Simulation summary

Formula	Case	Functional	Remark	Change on doping in the vacuum-level step (polarization's positive face minus polarization's negative face) [eV]
free-standing (001) slab of polar orthorhombic (Pca21) Hf₀.₅Zr₀.₅O₂ with 6 cation layers	polar axis c, Hf and Zr in alternate planes, 1×2 cell, with 2 × (OH⁻ added on the positive face and H⁺ added on the negative face), doped with 2 Y for Hf and 1 O vacancy per 53 Å² cell, dopants in the outermost cation layer at the polarization's negative face	LDA on r2SCAN+rVV10 geometries	not checked against measurements; sensitive to the arrangement of H	-0.78
free-standing (001) slab of polar orthorhombic (Pca21) HfO₂ with 6 cation layers	polar c direction, each 52 Å² 1×2 cell carrying 2 OH⁻ on its positive polar surface and as many H⁺ on its negative one, with 1 Zr in place of Hf in the outermost cation plane on the negative side	LDA on r2SCAN+rVV10 geometries	not checked against measurements; sensitive to the arrangement of H	0.02